First-principles data

| formula | case | theory | remark | quadrupole coupling C_Q of ¹⁷O [MHz] | field-gradient asymmetry η |
|---|---|---|---|---|---|
| amorphous InGaZnO4 of low density (5.24 g/cm³) | O atom (bonded to 2 In, 1 Ga and 1 Zn; 2.97 Å from the defect) at an O vacancy holding two H (charge +2; as one H on metal and a hydroxyl; the missing O was bonded to 2 In and 1 Ga; nearest metals Ga at 1.8 Å, In at 2.3 Å, In at 2.4 Å, Ga at 3.2 Å and In at 3.4 Å) | r²SCAN | such values missed their lab check; a learned potential made the glass | -4.01 | 0.69 |